Calculated properties

Calculations on the (10$\bar{1}$0) facet of β-Pd$_2$As (17.3 Å film) with DFT (PBEsol) yield a vacuum work function of 4.88 eV.
With DFT (PBE), we obtain for the (11-20) surface of PtSTe (P3m1) (5.8 Å film) a vacuum work function of 5.19 eV.
Calculations on a (010) film of CoNiSi2 (about 12 Å thick (on the ordered crystal's own axes), with Pt for the outermost Co) with DFT (PBE) yield a vacuum work function of 4.61 eV.
With DFT (PBEsol), we obtain for the (110) surface of CoCuAl2 (P4/mmm) (10.1 Å film) a vacuum work function of 4.80 eV.
With HSE06 hybrid DFT, we obtain for the (100) facet of Pb$_4$SnSe$_5$ (No. 139) (6.4 Å film) a vacuum work function of 3.88 eV.
With DFT (PBE), we obtain for the (0001) facet of D019 MoRh$_3$ (4.4 Å film) a vacuum work function of 5.03 eV.
With r2SCAN meta-GGA, we obtain for the (10$\bar{1}$0) facet of Nb$_2$AlC MAX phase (10.8 Å film) a vacuum work function of 4.06 eV.
With rev-vdW-DF2, we obtain for the (100) facet of LaRuSi$_3$ (No. 107) (4.3 Å film) a vacuum work function of 4.34 eV.
Calculations on a slab cut parallel to the (010) plane of Ba$_2$AlAs (about 8 Å thick (on the ordered crystal's own axes), with In for the outermost Al) with DFT-LDA yield a vacuum work function of 2.10 eV.
Calculations on the (100) facet of C11b Zr$_2$Pd (8.3 Å film) with DFT (PBEsol) yield a vacuum work function of 3.68 eV.
With DFT (PBEsol), we obtain for the (100) facet of SrFePdGe$_2$ (No. 119) (4.2 Å film) a vacuum work function of 3.75 eV.
With r2SCAN meta-GGA, we obtain for the (010) facet of CoNiCuSn (No. 11) (4.3 Å film) a vacuum work function of 4.58 eV.